{"formula": "Si_2Ge≡Ge• dangling bond with added Cl, near the SiO2/relaxed Si0.5Ge0.5(001) interface", "case": "0.5 Å into the Si0.5Ge0.5 from interface 2", "xc": "HISS", "remark": "one site in one model; shallow levels aren't counted; a lower structure may be missing", "charge state stable throughout the band gap of Si0.5Ge0.5 [e]": 0.00}